Simulation summary

Formula & System & Theory & Remark & Result \\
\hline
RuO$_{2}$ on Ru(0001) with 5.9 preadsorbed N atoms per nm² & surface cell area 1.02 nm² & r²SCAN+rVV10//rev-vdW-DF2 & the same calculation in rev-vdW-DF2 missed its lab check on clean surfaces & ΔE$_{ads}$ (negative for stable adsorption) -4.38 eV; coverage-induced change in adsorption energy from the clean surface (positive if weaker) 1.12 eV \\
clean InN(0001)-(2×2) with In adatoms & neutral O atom on N's site, 1.30 nm² surface cell & rev-vdW-DF2//r²SCAN+rVV10 & r2SCAN+rVV10 missed its lab check; the polar slab has an unscreened field & segregation energy from the sixth atomic layer to the second atomic layer, negative if favourable -0.70 eV; ΔE$_{seg}$ (L6 → L4), <0 favourable -0.10 eV \\
ionizing electron–Co(SiH$_{3}$)(CO)$_{2}$ collision producing Co(SiH$_{3}$)(CO) + CO⁺ + 2e in the gas phase & - & r²SCAN-D4//ωB97X-D3(BJ) & not checked against measurements; a ground state's spin is unsure & thermochemical onset at 0 K 15.15 eV \\
a-InGaZnO$_{4}$ cooled at a rate of 3 × 10¹² K/s & O atom (bonded to 1 In, 1 Ga and 1 Zn; to 2 In and 1 Ga without the defect; 3.49 Å from the defect) at interstitial H (charge +1; as a hydroxyl; nearest metals Zn at 2.5 Å, In at 2.6 Å, Ga at 2.9 Å, Zn at 2.9 Å and Zn at 3.1 Å) & HSE06 on r²SCAN geometries & such values missed their lab check; a learned potential made the glass; includes a lasting rearrangement of the glass & ¹⁷O C_Q -4.73 MHz \\